{"compound": "Al4PN3", "system": "2D slab", "method": "SevenNet-0 (machine-learned potential)", "ΔEf [eV per atom]": -0.54}
{"compound": "MnMoO4", "space_group": "P2/c, No. 13", "method": "LDA", "remark": "not the ground state; doubtful: the moment doesn't fit the electron count, so bands are partly filled on this k-mesh", "maximum spin magnetic moment on a single atom [Bohr magnetons]": 2.081}
{"compound": "LaAuGe", "space_group": "P63mc, No. 186", "system": "Al_Ge, with 25% aluminum", "method": "r2SCAN", "a-axis length [angstrom]": 4.479, "c [angstrom]": 8.333, "average bond length at the dopant site (3 nearest neighbors) [angstrom]": 2.593, "change in average atomic volume [%]": 1.186}
{"compound": "RhCuAl4", "space_group": "I422", "method": "r2SCAN", "DOS within ~0.4 eV of EF [states/eV per atom]": 0.384}